Calculated properties

TlAg2GaS4 (I-4) / r2SCAN / band centre from the valence band top (filled shells, Ga 4s) -8.08 eV / electrons per atom (filled shells, Ga 4p) 1.7 / electrons per atom (filled shells, S 3p) 4.7 / band centre from the valence band top (filled shells, S 3p) -2.95 eV